compound & symmetry & method & magnetization M [Bohr magnetons per atom] \\
\hline
Sc2GeSi & Amm2 & r2SCAN+rVV10 & 0.00 \\
Mg$_3$Ni$_2$Mn$_3$O$_8$ & R$\bar{3}$m & r2SCAN+U & 0.31 \\
Cr$_2$SnO$_4$ & R$\bar{3}$m & r2SCAN+U & 0.00 \\
IrAsS & Pca2$_1$ & r2SCAN+rVV10 & 0.00 \\
ZrRhCuSn & F$\bar{4}$3m & r2SCAN+rVV10 & 0.00 \\
Bi8TiF6 & P4/nmm & DFT-r2SCAN & 0.00 \\
VRuP & F$\bar{4}$3m & DFT-r2SCAN & 0.00 \\
CdSbP & P4$_1$22 & DFT-r2SCAN & 0.00 \\